First-principles data

Zn at the Σ5 (210)[001] symmetric tilt grain boundary in fcc Cu, substituting for Cu, 3.5 solute atoms per nm² | PBEsol + Landauer transport (remark: the same calculation in r2SCAN missed its lab check on pure metals' clean boundaries; may not be converged) | ΔRA relative to the clean boundary -0.015 fΩ m² | RA product 0.124 fΩ m² | 1 − T̄ (T̄ = mean electron transmission probability) 12.6 % | specific Landauer conductance (per unit area) 1.014 ×10¹⁵ S/m²